crystal  case  theory  remark  O 1s BE (vs. E_vac of the adsorbate-free surface, one-point calibration to experiment) [eV]  XPS chemical shift of O 1s from the substrate component [eV]
hydroxylated α-Al2O3(0001), with 15.3 bridging OH per nm²  surface O atom (bonded to H and Al, and to Al of the adsorbate; donating 2 H bonds to O; 0.2 Å above the adsorbate-free surface's top heavy atom) beside the adsorbed product of the step O-SiMe3* + AlMe3 → O-AlMe2* + SiMe4 (earlier: SiMe3(NMe2) binds at O-H and loses NMe2 as HNMe2), coverage 0.73 per nm²  HSE06 ΔSCF on r²SCAN+rVV10 geometries  its lab check passed, but had no case like this; the product may have lower forms  536.09  1.93